Calculated properties

| Compound | Case | Functional | Remark | Log10 of the zero-point-corrected forward rate per second (at 125 °C) | Log10 of the zero-point-corrected forward rate per second (at 400 °C) |
|---|---|---|---|---|---|
| Ge dangling bond bonded to two Si atoms and one Ge atom near the interface between SiO2 and fully relaxed Si0.75Ge0.25(001) | 1.4 Å into the Si0.75Ge0.25 from interface 1, total charge 0, reaction: Ge• + H2O → Ge-OH + H | r²SCAN + transition-state theory with a kT/h prefactor | one path at one site in one model; the released atom ends up bonded, not free; more than one step, with one saddle converged; not checked against measurements | -5.0 | 2.6 |
| regular Si-O bond near the interface of SiO2 on the polar faces of 4H-SiC | 1.7 Å into the amorphous SiO2 from interface 1, the Si face, (0001), of 4H-SiC against SiO2, total charge 0, reaction: among the atoms of Si-O + HF, a step that breaks F-H and forms Si-F and O-H | RPBE + transition-state theory with a kT/h prefactor | one path at one site in one model; a more direct path may be much lower; not checked against measurements | 2.0 | 6.7 |